DFT results

C replacing one Se atom in an isolated Janus MoSSe monolayer of 2H type
functional: HSE
remark: such values missed their lab check
transition level ε(1+/0) measured from the VBM: -0.20 eV
transition level ε(1+/0) measured down from the CBM: 2.31 eV
ε(+1/0) vs. vacuum: -6.27 eV
transition level ε(0/1-) measured from the VBM: 1.48 eV
transition level ε(0/1-) measured down from the CBM: 0.63 eV
ε(0/-1) vs. vacuum: -4.59 eV

InGaZnO₄ [P2/m], Mn(Ga) defect, cation-ordered structure, total magnetic moment 2 μB for q = +2 and 3 μB for q = +1
functional: HSE
transition level ε(2+/1+) measured from the VBM: 0.25 eV
transition level ε(2+/1+) measured down from the CBM: 2.77 eV

diamond (C), V(C) defect, overall spin moment 0 μB when the defect charge is +2, 1 μB when it is +1
functional: HSE
transition level ε(2+/1+) measured from the VBM: 0.27 eV
transition level ε(2+/1+) measured down from the CBM: 5.03 eV

monoclinic HfO₂ [P2₁/c], P(Hf) defect
functional: HSE
remark: the host's gap may be too narrow; this method missed its lab check
transition level ε(1+/1-) measured from the VBM: 3.18 eV
transition level ε(1+/1-) measured down from the CBM: 2.50 eV

Pt adatom on free-standing monolayer 2H-MoSe₂
functional: r²SCAN+rVV10
remark: such values missed their lab check
transition level ε(1+/0) measured from the VBM: -0.25 eV
transition level ε(1+/0) measured down from the CBM: 1.82 eV
ε(+1/0) vs. vacuum: -5.83 eV
transition level ε(0/1-) measured from the VBM: 1.81 eV
transition level ε(0/1-) measured down from the CBM: -0.24 eV
ε(0/-1) vs. vacuum: -3.77 eV

α-Al₂O₃, Moᵢ defect, most stable configuration of each charge state
functional: DD-r²SCAN
remark: not checked against measurements
transition level ε(2+/1+) measured from the VBM: 6.30 eV
pressure coefficient of the (+2/+1) transition level relative to the valence band maximum: -8 meV/GPa
pressure coefficient of the energy separation from the (+2/+1) level up to the CBM: 59 meV/GPa

rhombohedral YOF, Moᵢ defect
functional: G0W0@r²SCAN + r²SCAN relaxation energies
remark: a lower state may be missing; less sure for a partly filled d or f shell; the host's gap may be too narrow; not converged with the cell's size; not checked against measurements
transition level ε(2+/1+) measured from the VBM: 4.35 eV
transition level ε(1+/0) measured from the VBM: 5.88 eV

Cl-for-Bi substitution in a freestanding monolayer of BiOCl
functional: dielectric-dependent range-separated hybrid r²SCAN
remark: the same atoms are lower as another defect; one charge is never the lowest in HSE06 (negative U); such values missed their lab check
transition level ε(1-/2-) measured from the VBM: 1.74 eV
transition level ε(1-/2-) measured down from the CBM: 3.19 eV
ε(-1/-2) vs. vacuum: -7.07 eV

InAl7N8 [Cm], Ru on In's site, an ordered alloy
functional: HSE
remark: less sure for a partly filled d or f shell; the host's gap may be too narrow
transition level ε(1-/2-) measured from the VBM: 4.22 eV
transition level ε(1-/2-) measured down from the CBM: 0.33 eV

h-BN [P6₃/mmc], Al(B) defect
functional: r²SCAN+rVV10 with HSE06 band edges + a polaron self-interaction correction
remark: may be too deep; the host's gap may be too narrow; the carriers may be the host's own
transition level ε(1+/0) measured from the VBM: 0.61 eV
transition level ε(1+/0) measured down from the CBM: 4.91 eV

β-Si₃N₄, V(N)-P(Si) complex, most stable configuration of each charge state
functional: DD-r²SCAN
remark: not checked against measurements
transition level ε(2+/0) measured from the VBM: 2.31 eV
pressure coefficient of the (+2/0) transition level relative to the valence band maximum: -6 meV/GPa
pressure coefficient of the energy separation from the (+2/0) level up to the CBM: 20 meV/GPa

alpha-quartz SiO2 [P3221], Sb on Si's site, net spin 1 μB at charge 0 and 0 μB at charge -1, in a metastable form at charge 0
functional: HSE
transition level ε(0/1-) measured from the VBM: 4.12 eV
transition level ε(0/1-) measured down from the CBM: 3.70 eV